| Formula | Space group | Functional | Result |
|---|---|---|---|
| nickel gallium arsenide Ni7GaAs2 | I4/mmm | r2SCAN | formation energy -0.25 eV/atom |
| PdHfF6 | R-3 | r2SCAN | volume 15.2 Å³/atom |
| dysprosium iridium germanide DyIrGe | Pnma | r2SCAN | shear modulus 70.3 GPa; Young's modulus 182 GPa; Poisson ratio 0.29; density 12.8 g/cm³; hydrostatic bulk modulus 147 GPa; universal anisotropy index 0.36 |
| Pb2AcUS6 | R3 | r2SCAN+rVV10 | largest spin moment within a sphere 1.21 μB |
| Pd6Cu2Zn | C2/m | r2SCAN | colour CIELAB (L*) 84; colour CIELAB (a*) 1; colour CIELAB (b*) 3; colour CIELAB (C*) 3 |
| C8H5LiO4 | P21/c | r2SCAN+rVV10 | electrons per atom (filled shells, H 1s) 0.6; band centre from the valence band top (filled shells, H 1s) -5.65 eV; electrons per atom (filled shells, C 2p) 2.6; band centre from the valence band top (filled shells, C 2p) -4.57 eV; electrons per atom (filled shells, O 2p) 4.8; band centre from the valence band top (filled shells, O 2p) -3.44 eV |
| strontium rhodium ruthenium oxide SrRhRuO6 | P312 | r2SCAN | mean spins with what they induce (Rh) 0.96 μB; mean spins with what they induce (Ru) 1.93 μB |
| Am2AlH7 | C2/c | r2SCAN | net magnetic moment 1.40 μB/atom |
| Ta6CrPt | I4/mmm | r2SCAN | interband ε2 (3 eV) 16; interband ε2 (5 eV) 11 |
| Sr6(Te2O6)(TeO3)2Br4 | C2/m | r2SCAN | mean Bader basin volume (Sr) 17.7 Å³; mean Bader basin volume (Te) 20.0 Å³; mean Bader basin volume (Br) 37.5 Å³; mean Bader basin volume (O) 15.4 Å³ |
| D022 CrNi3 | - | r2SCAN | formation energy 0.02 eV/atom |
| intermetallic NiPt2Au | P4/mmm | r2SCAN | net magnetic moment 0.42 μB/atom |
| potassium zinc beryllium fluoride KZnBe3F9 | P-6c2 | r2SCAN | electrons per atom (filled shells, K 3p) 6.0; band centre from the valence band top (filled shells, K 3p) -9.67 eV; electrons per atom (filled shells, Zn 3d) 10; band centre from the valence band top (filled shells, Zn 3d) -2.06 eV; electrons per atom (filled shells, F 2p) 5.7; band centre from the valence band top (filled shells, F 2p) -2.41 eV |
| LaRhSi2 | R-3m | r2SCAN | colour CIELAB (L*) 69; colour CIELAB (a*) 3; colour CIELAB (b*) -2; colour CIELAB (C*) 4 |
| barium bismuth bromide Ba4BiBr3 | Cmmm | r2SCAN+rVV10 | formation energy -1.79 eV/atom |
| ordered Zr2Ga0.5Al0.5 | P4/mcc | r2SCAN | states at the Fermi level 0.86 per eV per atom |
| LaAg5Al2 | Immm | r2SCAN | volume 20.2 Å³/atom |
| rubidium silver ruthenium chloride RbAgRuCl6 | C2 | r2SCAN+rVV10 | mean Bader charge (Rb) 0.89 e; mean Bader charge (Ag) 0.66 e; mean Bader charge (Ru) 1.41 e; mean Bader charge (Cl) -0.49 e |
| potassium rhenium chloride K3ReCl7 | Cm | r2SCAN+rVV10 | electron density of states mass 23 m_e; effective density of conduction states at 300 K 2.8e+21 per cm³; distance to the next conduction band of its spin 0.00 eV; hole mass 28 m_e; hole density of states mass 13 m_e; effective density of valence states at 300 K 1.2e+21 per cm³ |
| copper manganese americium oxide CuMnAm2O6 | P21/c | r2SCAN+U | sizes of spin moments (with spin-orbit coupling, Cu) 0.54 μB; sizes of spin moments (with spin-orbit coupling, Mn) 2.85 μB; sizes of spin moments (with spin-orbit coupling, Am) 5.06 μB; net spin moment (with spin-orbit coupling) 13.67 μB per formula unit |
| Hf2Zr3P2Te4 | R-3m | r2SCAN+rVV10 | formation energy -1.23 eV/atom |
| palladium platinum selenide PdPt2Se4 | Fd-3m | r2SCAN | states at Fermi level with spin-orbit coupling 0.17 per eV per atom |
| intermetallic MgIn12Sn6 | R-3 | r2SCAN | resistivity times mean free path along worst axis 17.4 ×10⁻¹⁶ Ω m² |
| C13H13ClO5 | C2 | r2SCAN+rVV10 | mean Bader charge (C) 0.33 e; mean Bader charge (H) 0.15 e; mean Bader charge (O) -1.19 e; mean Bader charge (Cl) -0.33 e |